## Hg2Zn5Se7 in Imm2, Sb incorporated on the Hg sublattice (SbHg), 1-in-4 replacement
MACE-MPA-0 (machine-learned potential) results
substitutional energy: 1.24 eV

## Cs2BaCd2Se4 in C2/m, Cl incorporated on the Se sublattice (ClSe) (3-fold site), 1-in-12 replacement
HSE06 results
a-axis lattice constant: 17.53 Å
lattice constant b: 4.580 Å
lattice constant c: 8.791 Å
average distance from the dopant site to its 3 nearest neighbors: 3.118 Å
relative change in volume per atom: 1.101 %

## Hf2Ga2Al in P4/mbm, Sc substituting for Hf, 1 in 16
r2SCAN results
mean density of states in a window of roughly ±0.4 eV centred on EF: 0.387 states/eV per atom

## TeSeO4 in Pmc21
r²SCAN+D3(BJ) results
conduction-band effective mass: 0.89 m₀